DFT results

When the (010) surface of SrCu4Si (Cmmm) is calculated with r²SCAN, the adsorption energy of whole NH3 in r2SCAN is -0.68 eV.
When a BaCu2Ga3(100) slab (Cmcm) is calculated with r²SCAN, the adsorption energy of whole NH3 in r2SCAN is -0.59 eV.
When a L21 Ni2HfGa(110) slab is calculated with r²SCAN, the adsorption energy of whole NH3 in r2SCAN is -1.37 eV.
When a LaAuGe(10-12) slab (P6_3mc) is calculated with r²SCAN, the adsorption energy of whole NH3 in r2SCAN is -0.94 eV.
We ran r²SCAN on a Zr5ZnSb3(10-10) slab (P6_3/mcm) and found that its adsorption energy of whole NH3 in r2SCAN is -1.03 eV.
We ran r²SCAN on a Sc2SbS(10-14) slab (R-3m) and found that its adsorption energy of whole NH3 in r2SCAN is -1.03 eV.
When the (10-1) surface of Ba4Ag3In (Pm) is calculated with r²SCAN, the adsorption energy of whole NH3 in r2SCAN is -0.65 eV.
When the (110) surface of La3Ni6Si2 (Im-3m) is calculated with r²SCAN, the adsorption energy of whole NH3 in r2SCAN is -0.77 eV.
When a CaAg2Bi2(001) slab (P4/nmm) is calculated with r²SCAN, the adsorption energy of whole NH3 in r2SCAN is -0.37 eV.
We ran r²SCAN on the (12-31) surface of Sc2Co12P7 (P-6) and found that its adsorption energy of whole NH3 in r2SCAN is -1.18 eV.
We ran r²SCAN on an Er5NiS4(001) slab (I4/m) and found that its adsorption energy of whole NH3 in r2SCAN is -1.01 eV.